Q: What does r²SCAN give for As₂Ca₄S [I-42d]?
A: The electron mass (in the ab plane) is 3.2 m_e and the electron mass (along c) is 0.73 m_e.

Task: estimate the r2SCAN+rVV10 result for BaCaOSb₂Sr₂ [I4mm].
Answer: electron mass (in the ab plane) 0.19 m_e and electron mass (along c) 1.0 m_e

Task: estimate the r2SCAN+rVV10 result for PbTe₃Tl₄ [I4/mcm].
Answer: electron mass (in the ab plane) 0.21 m_e and electron mass (along c) 0.061 m_e

Q: What does r2SCAN+U+rVV10 give for Cl₅MnRb₃ [I4/mcm]?
A: The electron mass (in the ab plane) is 26 m_e and the electron mass (along c) is 25 m_e.

Q: What does r2SCAN+U give for GaCrV2O6 [R3]?
A: The electron mass (in the ab plane) is 5.7 m_e and the electron mass (along c) is 2.4 m_e.

Q: What does r2SCAN+rVV10 give for C₂₆H₁₆F₈P₂ [P-1]?
A: The electron mass (along [1−10]) is 3.6 m_e, the electron mass (at 13° from [110]) is 9.1 m_e and the electron mass (normal to the ab plane) is 15 m_e.

Task: estimate the r²SCAN result for LiAsF₆·H₂O [Imma].
Answer: electron mass (along c) 0.95 m_e, electron mass (along b) 1.0 m_e and electron mass (along a) 1.0 m_e

Task: estimate the r2SCAN+rVV10 result for CuNaTe₃U [Cmcm].
Answer: electron mass (along c) 1.6 m_e, electron mass (along a) 1.7 m_e and electron mass (along b) 8.9 m_e

Task: estimate the r2SCAN+rVV10 result for Br₂OU [Cm].
Answer: electron mass (along a) 4.9 m_e, electron mass (along b) 12 m_e and electron mass (normal to the ab plane) 32 m_e

Task: estimate the r2SCAN+rVV10 result for ordered CuI₀.₅Br₁.₅ [Pm].
Answer: electron mass (along b) 3.5 m_e and electron mass (along a) 3.8 m_e

Q: What does r2SCAN+rVV10 give for C14H17F2NO4 [P-1]?
A: The electron mass (along a) is 8.3 m_e.

Q: What does r²SCAN give for Cr₃CsS₅ [C2/m]?
A: The electron mass (at 17° from the normal to the ab plane) is 0.72 m_e, the electron mass (along b) is 2.5 m_e and the electron mass (at 17° from a) is 5.5 m_e.

Task: estimate the r2SCAN+rVV10 result for IOTh [R-3m].
Answer: electron mass (in the ab plane) 1.7 m_e and electron mass (along c) 0.49 m_e

Task: estimate the r²SCAN result for Bi₂NaO₆Os [R3].
Answer: electron mass (in the ab plane) 3.6 m_e and electron mass (along c) 5.3 m_e

Q: What does r²SCAN give for CaPbSr [Pnma]?
A: The electron mass (along b) is 0.11 m_e, the electron mass (along c) is 0.64 m_e and the electron mass (along a) is 0.84 m_e.

Task: estimate the r²SCAN result for Cs₂IrO₆Pd [P-3m1].
Answer: electron mass (in the ab plane) 11 m_e and electron mass (along c) 21 m_e

Q: What does r²SCAN give for ThPaSi2O8 [I-4m2]?
A: The electron mass (along c) is 9.5 m_e.

Task: estimate the r2SCAN+U+rVV10 result for Cl₆MgTiTl [Cc].
Answer: electron mass (along b) 7.7 m_e, electron mass (at 2° from a) 13 m_e and electron mass (at 2° from the normal to the ab plane) 16 m_e

Task: estimate the r2SCAN+rVV10 result for Ho₂Rb₃Se₆Tb [C2/m].
Answer: electron mass (along b) 0.45 m_e, electron mass (along a) 0.45 m_e and electron mass (normal to the ab plane) 0.67 m_e

Q: What does r²SCAN give for AgH4F5 [I41/a]?
A: The electron mass (in the ab plane) is 0.65 m_e and the electron mass (along c) is 0.62 m_e.

Q: What does r2SCAN+rVV10 give for Br₆CaCsPm [P-31c]?
A: The electron mass (in the ab plane) is 7.7 m_e and the electron mass (along c) is 9.7 m_e.

Q: What does r2SCAN+rVV10 give for Br₅CGd₃ [P-1]?
A: The electron mass (at 13° from the normal to the bc plane) is 2.1 m_e, the electron mass (at 2° from b) is 5.6 m_e and the electron mass (at 2° from the normal to the ab plane) is 45 m_e.

Task: estimate the r²SCAN result for LaLiOS [P4/nmm].
Answer: electron mass (in the ab plane) 0.55 m_e and electron mass (along c) 2.7 m_e

Task: estimate the r²SCAN result for GeK₂O₂₁S₆ [P-3].
Answer: electron mass (in the ab plane) 2.3 m_e and electron mass (along c) 6.5 m_e

Task: estimate the r2SCAN+rVV10 result for In₂Mg₂S₅ [P-3m1].
Answer: electron mass (in the ab plane) 0.22 m_e and electron mass (along c) 0.28 m_e

Task: estimate the r2SCAN+U result for Cs₂FeO₄ (cesium ferrate) [Pnma].
Answer: electron mass (along b) 3.3 m_e, electron mass (along a) 11 m_e and electron mass (along c) 14 m_e

Task: estimate the r2SCAN+rVV10 result for C4H18B2P2 [P21/c].
Answer: electron mass (along b) 0.93 m_e, electron mass (at 22° from the normal to the bc plane) 1.2 m_e and electron mass (at 2° from [10−1]) 3.8 m_e

Q: What does r²SCAN give for sulfoapatite Ba₁₀O₂₄P₆S?
A: The electron mass (in the ab plane) is 2.5 m_e and the electron mass (along c) is 0.83 m_e.

Q: What does r²SCAN give for ThCr2Si2-type BaCu₂S₂?
A: The electron mass (in the ab plane) is 0.23 m_e and the electron mass (along c) is 2.9 m_e.

Q: What does r2SCAN+rVV10 give for Ba3Zr2Se7 [I4/mmm]?
A: The electron mass (in the ab plane) is 0.17 m_e.

Q: What does r2SCAN+rVV10 give for C₁₄H₁₅N₃O₄S [P-1]?
A: The electron mass (at 4° from a) is 11 m_e.

Task: estimate the r²SCAN result for BiIMgO₆ [P312].
Answer: electron mass (in the ab plane) 0.72 m_e and electron mass (along c) 0.64 m_e